{"compound": "the aqueous oxidation of the Si-Ge bond of SiH2(OH)-Ge(SiH3)3 (a cluster model of SiGe) by HO2⁻", "system": "3 further explicit waters, etchant at 1 mol/L, multistep oxidation", "method": "PBE0-D3(BJ)/SMD//B3LYP-D4", "remark": "this method missed its lab check", "G(reactant complex) − G(separated reactants) at 25 °C [kJ mol⁻¹]": -14.3, "G(TS1) − G(separated reactants) for Si–O formation at 25 °C [kJ mol⁻¹]": 27.0, "G(adduct intermediate) − G(separated reactants) at 25 °C [kJ mol⁻¹]": -11.1, "Gibbs free energy of TS2 (Ge–O bond formation, Si–Ge and O–O bond cleavage, H transfer) relative to the separated reactants at 25 °C [kJ mol⁻¹]": 1.7, "ΔGPC relative to isolated reactants (T = 25 °C) [kJ mol⁻¹]": -421.3}
{"compound": "an isolated pair of neutral Zn and Mo atoms", "system": "lowest electronic state found, relative to the separate atoms", "method": "scalar-relativistic r2SCAN", "remark": "not checked against measurements", "interaction energy at a separation of 0.3 Å [eV]": 8050.0, "interaction energy at a separation of 0.35 Å [eV]": 5419.6, "interaction energy at a separation of 0.4 Å [eV]": 3753.7, "interaction energy at a separation of 0.45 Å [eV]": 2679.1, "interaction energy at a separation of 0.5 Å [eV]": 1973.0, "interaction energy at a separation of 0.6 Å [eV]": 1057.6}